S substituted for Si at the coincidence interface of tetragonal MoSi2(110) and the N-terminated wurtzite AlN(000-1) surface, 1 solute per 0.71 nm², 4:9 surface unit cell match, twist angle 0.1°, AlN strain -2.8% and -3.1%
functional: PBEsol
remark: not checked against measurements; an idealized interface, with no sites tried inside the AlN
segregation energy from a substitutional site in bulk MoSi2 (negative if bound) (most stable site): -1.05 eV

substitutional Si on the Mo sublattice at the (211) twin boundary in C11b MoSi2, 1 antisite/0.85 nm²
functional: RPBE
remark: not checked against measurements; the antisite atom relaxes over 1 Å off that site
segregation energy from a substitutional site in bulk MoSi2 (negative if bound) (most stable site): -2.08 eV

Al_Si substitutional defect at the coincidence-site interface of tetragonal-phase MoSi2(110) and N-terminated TiN(111), 1 solute per 0.71 nm², 4:9 surface unit cell match, twist angle 0.1°, TiN strain 0.9% and 0.6%
functional: PBEsol
remark: not checked against measurements; an idealized interface, with no sites tried inside the TiN
segregation energy from a substitutional site in bulk MoSi2 (negative if bound) (most stable site): -0.69 eV

Ti substituting for Si at the coincidence interface of tetragonal MoSi2(110) with β-Si3N4(0001), solute on an Si site 0.3 Å from the interface, one per 0.53 nm², 3:1 cell match, 29.9° rotation, Si3N4 strain 3.1% and 2.8%
functional: r²SCAN
remark: not checked against measurements; an idealized interface, with no sites tried inside the Si3N4
segregation energy from a substitutional site in bulk MoSi2 (negative if bound): -1.36 eV

C_Si substitution at the coincidence-site-lattice interface between tetragonal MoSi2(110) and a graphene bilayer, one solute per 0.71 nm² of interface, 4:13 surface-cell match, rotation angle 13.9°, graphene under 2.1% and 1.8% in-plane strain
functional: rev-vdW-DF2
remark: not checked against measurements; an idealized interface, with no sites tried inside the graphene
segregation energy from a substitutional site in bulk MoSi2 (negative if bound) (most stable site): -1.41 eV

Al-on-Si substitution at the tetragonal-MoSi2(110)/Ru(0001) coincidence interface, on the Si site 1.1 Å from the interface, 1 solute atom per 1.24 nm², 7:19 surface cell match, 4.2° rotation, Ru strained by 1.6% and 1.3%
functional: r²SCAN
remark: not checked against measurements; an idealized interface, with no sites tried inside the Ru
segregation energy from a substitutional site in bulk MoSi2 (negative if bound): -0.05 eV

Si-site S at the commensurate MoSi2(110)/TaN(0001) heterointerface, with tetragonal MoSi2 and Ta-terminated TaN of WC type, 1 solute per 0.71 nm², 4:9 surface unit cell match, twist angle 0.1°, TaN strain 2.8% and 2.5%
functional: RPBE
remark: not checked against measurements; an idealized interface, with no sites tried inside the TaN
segregation energy from a substitutional site in bulk MoSi2 (negative if bound) (most stable site): -0.89 eV

Al on the Mo site at the tetragonal MoSi2(110)/Si-terminated 3C-SiC(111) coincidence interface, solute on an Mo site 1.3 Å from the interface, one per 0.71 nm², 4:9 cell match, 0.1° rotation, SiC strain -2% and -2.3%
functional: r²SCAN
remark: not checked against measurements; an idealized interface, with no sites tried inside the SiC
segregation energy from a substitutional site in bulk MoSi2 (negative if bound): -1.88 eV